{"compound": "W2Ga2Al2Si", "space_group": "C2/m", "method": "DFT-r2SCAN", "ΔHf [eV/atom]": -0.1}
{"compound": "Sr2TeO5", "space_group": "I-4", "method": "DFT-r2SCAN", "ΔHf [eV/atom]": -2.2}
{"compound": "Fe3Pd5", "space_group": "Cmmm", "method": "DFT-r2SCAN", "ΔHf [eV/atom]": -0.1}
{"compound": "FeGaGe2", "space_group": "Cmmm", "method": "DFT-r2SCAN", "ΔHf [eV/atom]": 0.0}
{"compound": "MgVSiO4", "space_group": "P4122", "method": "DFT-r2SCAN", "ΔHf [eV/atom]": -2.8}
{"compound": "NaZnBi6", "space_group": "R3m", "method": "r2SCAN+rVV10", "ΔHf [eV/atom]": -0.1}
{"compound": "MgTiNb2", "space_group": "P21/m", "method": "DFT-r2SCAN", "ΔHf [eV/atom]": 0.0}
{"compound": "CoFeSe3", "space_group": "Pca21", "method": "r2SCAN+rVV10", "ΔHf [eV/atom]": -0.3}